## Ge₃LaNi₂ (I4/mmm)
DFT-r2SCAN results
width of hyperbolic range: 0.00 eV
mean interband ε2 from 800 to 2500 nm: 35

## ZnInSnSe4 (Imma)
r2SCAN+rVV10 results
width of hyperbolic range: 0.09 eV
mean interband ε2 from 800 to 2500 nm: 0.99

## AgFeZn₄ (P4/mmm)
DFT-r2SCAN results
width of hyperbolic range: 0.00 eV
mean interband ε2 from 800 to 2500 nm: 24

## Hf₄Ni₂S (C2/m)
DFT-r2SCAN results
width of hyperbolic range: 0.00 eV
mean interband ε2 from 800 to 2500 nm: 35